r2SCAN+rVV10 gives ordered SiNI0.5Cl0.5 [Pc] a magnetic moment of 0.00 μB/atom.
PBE predicts that CeNi2 [I4/mmm] has a magnetic moment of 0.00 μB/atom.
r²SCAN gives RhIrP [Pnma] a magnetic moment of 0.00 μB/atom.
r²SCAN gives CsPt3Pb3 [R-3m] a magnetic moment of 0.00 μB/atom.
rev-vdW-DF2 gives CNOF5 [Cm] a magnetic moment of 0.00 μB/atom.
r²SCAN predicts that Mo2Ir2C [R-3m] has a magnetic moment of 0.00 μB/atom.
r2SCAN+rVV10 predicts that CsNaS [P4/nmm] has a magnetic moment of 0.00 μB/atom.
r2SCAN+rVV10 gives zincblende mercury selenide [F-43m] a magnetic moment of 0.00 μB/atom.
r²SCAN predicts that Sr2LaTaO6 [P21/c] has a magnetic moment of 0.00 μB/atom.
r²SCAN gives LiY2CBi [P4/mmm] a magnetic moment of 0.00 μB/atom.
optB86b-vdW predicts that In2Te2BrCl [Pm] has a magnetic moment of 0.00 μB/atom.
PBEsol predicts that cesium phosphate (Cs3PO4) [Cm] has a magnetic moment of 0.00 μB/atom.
HSE06 gives Tl6PdO3 [P-31m] a magnetic moment of 0.00 μB/atom.
r²SCAN gives ordered Mg0.5Zn0.5 [P213] a magnetic moment of 0.00 μB/atom.
rev-vdW-DF2 predicts that ordered LuOI0.5Cl0.5 [P4mm] has a magnetic moment of 0.00 μB/atom.
PBEsol gives K2TlGaTe4 [I-42m] a magnetic moment of 0.00 μB/atom.
r2SCAN+rVV10 predicts that KAuTe [Cmcm] has a magnetic moment of 0.00 μB/atom.
r2SCAN+rVV10 gives LiMg2O2 [R-3m] a magnetic moment of 0.00 μB/atom.
r2SCAN+rVV10 predicts that Hg2Sn3S8 [C2/m] has a magnetic moment of 0.00 μB/atom.
r2SCAN+D4 predicts that lutetium chloride (LuCl3) [P63/mmc] has a magnetic moment of 0.00 μB/atom.
r2SCAN+D4 gives Bi2O2ICl [P4mm] a magnetic moment of 0.00 μB/atom.
r²SCAN gives zinc tellurite (ZnTeO3) [P63] a magnetic moment of 0.00 μB/atom.
r²SCAN predicts that BaZrP2 [R-3m] has a magnetic moment of 0.00 μB/atom.
r2SCAN+rVV10 predicts that BaPt2P2 [P4/mmm] has a magnetic moment of 0.00 μB/atom.
r2SCAN+rVV10 gives Y4Ir3Cl2 [I4/mmm] a magnetic moment of 0.00 μB/atom.
r²SCAN predicts that PtAuPbBi [P3m1] has a magnetic moment of 0.00 μB/atom.
r²SCAN predicts that PbSb [Pm-3m] has a magnetic moment of 0.00 μB/atom.
r²SCAN gives Li2MnP2 [P-3m1] a magnetic moment of 0.60 μB/atom.
HSE06+D3 predicts that chalcopyrite cadmium tin phosphide has a magnetic moment of 0.00 μB/atom.
r2SCAN+rVV10 gives TaSiAs [P4/nmm] a magnetic moment of 0.00 μB/atom.
r²SCAN predicts that HgSb2S4 [C2/m] has a magnetic moment of 0.00 μB/atom.
r²SCAN gives Ca2Pd2Be [Immm] a magnetic moment of 0.00 μB/atom.